Calculated properties

compound, space group, theory, result
LuHAt2, P6_3/mmc, r2SCAN+D3(BJ), m_e* 0.53 m_0
Mn2AlSi, P4/mmm, PBEsol+DMFT, maximum PM-phase persistent d-shell moment 0.980 μB; largest instantaneous d-shell magnetic moment 2.093 μB; m*/m_band 2.169
Pb2Ba2P2O, I4/mmm, DFT (PBEsol), lowest ω_opt(Γ) (< 0 if imaginary) -56.59 cm-1
K2Li2TeSe, Pmc21, PET-OMAD-S (machine-learned potential), polycrystalline shear wave velocity 2.073 km s⁻¹; Debye temperature Θ_D from the average sound velocity 232.2 K